Simulation summary

La3Y3Zn3AlGa2 (space group Imm2) / HISS+SOC / density of states within about 0.4 eV of the Fermi energy 0.535 states/eV per atom / alloy formation enthalpy from the F-43m parent compounds LaYZnAl and LaYZnGa -0.733 meV atom⁻¹
Mg₂CuSn (space group P4/mmm, #123), constrained to the Mg₂AuSn lattice / DFT-LDA / density of states within about 0.2 eV of the Fermi energy 0.349 states/eV per atom